r²SCAN predicts that Sn substitutional for Cu at the θ-CuAl2 (211) twin boundary (solute replacing Cu at 2.8 Å from the GB plane, coverage of 1 atom per 0.74 nm²) (remark: not checked against measurements; a lower, rearranged form isn't counted) has a solute binding energy relative to a substitutional site in bulk CuAl2, negative if bound of 0.39 eV.